{"formula": "GaAlNP", "sg": "P3m1", "case": "(11-20) surface, 3.5 Å film", "xc": "PBEsol", "electron affinity [eV]": 3.18}
{"formula": "chalcopyrite AgGaS2", "sg": "I-42d", "case": "(110) surface, 8.2 Å film", "xc": "PBE0@PBE", "electron affinity [eV]": 3.83}
{"formula": "NaSi₂N₃ (110)", "sg": "Cmc2₁", "case": "14.3 Å film", "xc": "LDA", "electron affinity [eV]": 1.56}
{"formula": "In₂AlAs₃ (11-20)", "sg": "P3m1", "case": "4.3 Å film", "xc": "HSE06", "electron affinity [eV]": 3.37}
{"formula": "6H-ZnS (10-10)", "case": "7.8 Å film", "xc": "LDA", "electron affinity [eV]": 4.58, "observed": "ZnS (zincblende, F-43m): electron affinity 3.9 eV"}
{"formula": "mohite (Cu₂SnS₃)", "case": "(010)-oriented surface, 11.4 Å film", "xc": "HSE06", "electron affinity [eV]": 4.65}
{"formula": "Cd3S2Se", "sg": "P-3m1", "case": "(11-20) surface, 3.9 Å film", "xc": "LDA", "electron affinity [eV]": 4.54}
{"formula": "GaSe", "case": "neutral antisite Ga on the Se sublattice in a sheet, 32-atom cell", "xc": "LDA", "remark": "doubtful", "electron affinity [eV]": 4.60}
{"formula": "ferroelectric LiTaO₃ (11-20)", "case": "10.3 Å film", "xc": "PBEsol", "electron affinity [eV]": 3.37}
{"formula": "HfO₂", "case": "(100) thin film, about 8 Å thick", "xc": "HSE06@PBE", "electron affinity [eV]": 2.52}
{"formula": "In₆Te₃SeS₂", "case": "two-dimensional (2D) nanosheet", "xc": "LAK", "remark": "doubtful", "electron affinity [eV]": 3.84}
{"formula": "GeO₂", "case": "(101) thin film, about 7 Å thick, with S for the outermost O", "xc": "LDA", "electron affinity [eV]": 5.32}